Simulation summary

We ran rev-vdW-DF2 on the reaction N2* → 2 N* on Al/Cu-terminated η2-CuAl(001) (axes b < c < a) and found that its N-N distance in the transition state (breaking bond) is 1.97 Å, its magnitude of the transition state's imaginary frequency (rigid slab) is 393 cm-1, its net Bader charge on the adsorbate in the transition state is -2.93 e and its zero-point correction to the forward barrier is -0.05 eV.
When the reaction N2* → 2 N* on Rh(100) is calculated with rev-vdW-DF2, the N-N distance in the transition state (breaking bond) is 1.89 Å, the magnitude of the transition state's imaginary frequency (rigid slab) is 508 cm-1, the net Bader charge on the adsorbate in the transition state is -0.99 e and the zero-point correction to the forward barrier is -0.05 eV.